PET-MAD-S 1.6 (machine-learned potential) run on P2RuTa (space group Pmm2) finished: VRH shear modulus G = 92.75 GPa, VRH-averaged elastic modulus E = 241.1 GPa, νH = 0.300, speed of sound (longitudinal, polycrystalline) = 5.756 km s⁻¹, polycrystalline transverse sound velocity = 3.078 km s⁻¹, elastic Debye temperature θD = 418.9 K
DFT-LDA run on LuAl3O6 (space group R3) (remark: doubtful) finished: directionally averaged hole effective mass (harmonic mean) = 2.316 m₀